Calculated properties

We ran PBEsol on SrPt2As in I-42d and found that its density of states within about 0.2 eV of the Fermi level is 0.336 states/eV per atom.